Calculated properties

Calculations on TiNi2Pt [Cmcm] with r²SCAN yield a density of 11.81 g/cm³, an energy above competing phases of -31 meV/atom, a cohesive energy of 5.60 eV/atom and a states at Fermi level of 0.15 per eV per atom.
Calculations on the monoclinic ZrO2(1 1 -1) surface [P21/c] with r²SCAN yield an adsorption energy of NH3 on a metal or metalloid ion of -1.12 eV.